| Crystal | Symmetry | Case | Functional | Remark | Result |
|---|---|---|---|---|---|
| Sc2S | P63mc | neutral N interstitial, 24-atom cell, Sc-rich | vdW-DF3-opt1 | doubtful: it includes the strain energy of another functional's geometry | formation energy -4.2 eV |
| Sc$_{2}$PTe$_{2}$ | - | Cl incorporated on the Te sublattice in a sheet, x_Cl = 12.5% | r2SCAN meta-GGA | - | out-of-plane distance between the outermost atoms 6.838 Å; mean distance between the dopant and its 3 nearest neighbours 2.589 Å; relative variation of the area per atom 0.204 % |
| Mg2PdAl | P63/mmc | - | EAM (force field) | - | K$_{0}$ 61 GPa |
| ordered Ga$_{0.4}$Al$_{0.6}$P$_{0.2}$As$_{0.8}$(11-20) slab | #160 | 4.0 Å thick film | HSE06 hybrid DFT | - | calculated energy gap 2.6 eV |